Calculated properties

Formula & Space group & Case & Theory & Remark & Activation energy for interstitial diffusion at equilibrium under Ta-rich conditions, referenced to the most stable site [eV] & Activation energy for interstitial diffusion at equilibrium under C-rich conditions, referenced to the most stable site [eV] \\
\hline
tantalum monocarbide & Fm-3m & Na dissolved, rich limits from the elemental reference phases or the onset of spontaneous vacancy formation, neglecting secondary compound phases & optB86b-vdW on r²SCAN geometries & not checked against measurements & 9.60 & 10.19 \\